The reaction SiHCl3(g) → SiCl3* + H* (dissociative adsorption; SiCl3 goes to the Sn atom and H to the Ge atom) at neighbouring atoms of two dimers in one row (bare Ge and bare Sn) on clean Ge(001)-2×1 (2.56 nm² cell) was studied in r2SCAN+rVV10, where its Si-Sn distance at the transition state (a bond that the reaction forms) equals 2.82 Å, its H-Ge distance at the transition state (a bond that the reaction forms) equals 1.79 Å, its Si-H distance at the transition state (a bond that the reaction breaks) equals 1.71 Å and its lower bound on the transition state's imaginary frequency equals 55 cm-1.